ZnSiO3 (R3c) by r2SCAN -> total magnetic moment per atom 0.00 μB per atom
Cu2W2O7 (C2/m) by HSE06 -> total magnetic moment per atom 0.00 μB per atom
Sc$_{2}$Sn$_{3}$N$_{4}$ (#25) by r²SCAN+rVV10 -> total magnetic moment per atom 0.00 μB per atom
YRhSb (#189) by r2SCAN -> total magnetic moment per atom 0.00 μB per atom
Al$_{2}$SbAs (#160) by r²SCAN+rVV10 -> total magnetic moment per atom 0.00 μB per atom
Ge (#167) by r2SCAN -> total magnetic moment per atom 0.00 μB per atom
YNbF$_{6}$ (#2) by r2SCAN -> total magnetic moment per atom 0.00 μB per atom
WO$_{3}$ (#161) by r²SCAN+rVV10 -> total magnetic moment per atom 0.00 μB per atom
Li2CuFeRh4O9 (P-6m2) by r²SCAN+U (remark: the magnetic order is undecided) -> total magnetic moment per atom 0.00 μB per atom
ScSbN (#51) by r²SCAN+rVV10 -> total magnetic moment per atom 0.00 μB per atom
Al$_{3}$O$_{4}$ (#12) by r2SCAN -> total magnetic moment per atom 0.00 μB per atom
Mn$_{3}$ClF$_{5}$ (#65) by r²SCAN+U -> total magnetic moment per atom 0.00 μB per atom